| Crystal | Space group | Theory | Result |
|---|---|---|---|
| C15H14BrN2O3V | Pc, #7 | r2SCAN+rVV10 | energy above hull 231 meV/atom; cohesive energy 5.07 eV/atom; density 1.82 g/cm³ |
| Li2N2Pu | P-3m1, #164 | DFT (r2SCAN) | interband ε2 (3 eV) 2.8; interband ε2 (5 eV) 6.3 |
| La4OPd2 | I4/mmm, #139 | DFT (r2SCAN) | resistivity times mean free path along worst axis 47.8 ×10⁻¹⁶ Ω m²; spin polarisation of current 12 % |
| Ge2Ni6Sb | P-62m, #189 | DFT (r2SCAN) | electrons per atom (filled shells, Ni 3d) 8.9; band centre from the Fermi level (filled shells, Ni 3d) -2.00 eV; electrons per atom (filled shells, Ge 4s) 1.5; band centre from the Fermi level (filled shells, Ge 4s) -9.77 eV; electrons per atom (filled shells, Ge 4p) 3.1; band centre from the Fermi level (filled shells, Ge 4p) -4.52 eV |